Calculated properties

Ce3Au3Sb4 in I-43d, Mössbauer hyperfine parameters of 121Sb by r²SCAN+rVV10 -> Sb quadrupole coupling constant 9.99 mm/s, Sb-site Vzz -22.8 ×10²¹ V/m², antimony electric field gradient (EFG) asymmetry parameter 0.01
Ag4SbTe2 in C2, Mössbauer hyperfine parameters of 121Sb by r²SCAN+rVV10 -> Sb quadrupole coupling constant -5.21 mm/s, Sb-site Vzz 11.9 ×10²¹ V/m²